Computed values

compound & system & method & remark & result \\
\hline
transition state for the gas-phase protolysis reaction Ta(OH)3Cl2 + H2O → Ta(OH)4Cl + HCl & via the spin-singlet route & ωB97X-D3(BJ) & - & r_Ta–Cl (breaking bond) 2.91 Å; bond order (Mayer) of the Ta–Cl bond undergoing cleavage 0.31; r_H–O (breaking bond) 1.56 Å; bond order (Mayer) of the H–O bond undergoing cleavage 0.17; d(Ta–O) of the forming bond 2.03 Å; MBO of the forming Ta–O bond 0.84 \\
GeH4 on rutile TiO2(110) with a chlorinated surface of 2.6 terminal and 2.6 bridging Cl per nm² & coverage 0.87 × 10¹⁴ cm⁻², molecular state & r2SCAN+rVV10 & not checked against measurements; depends on the slab's thickness; at best metastable, as a reacted form is lower in r2SCAN+rVV10 & energy of adsorption, negative when adsorption is favorable -0.57 eV \\
4H-SiC & rhodium at the carbon position, 4H polytype, C k site, charge state -1, Rh relaxed off-site, free-carrier scattering neglected, defect concentration 1×10²⁰ cm⁻³, directionally averaged & r2SCAN + T-matrix and Boltzmann transport & this method missed its lab check on dopants that give free carriers & LTC at 300 K with the defect modelled solely by its mass difference ΔM 167 W/(m K) \\
bare GaN(10-10) & ordered monolayer of the sulfonic acid C12H26O3S (R-SO3H → RSO3* + H*, R = dodecyl, H* on a surface anion), 2.43 molecules per nm², 2 per cell & rev-vdW-DF2 & this kind of calculation missed its lab check & d_SAM (top uncoated-surface atom to top adsorbate atom, excl. H) 9.5 Å \\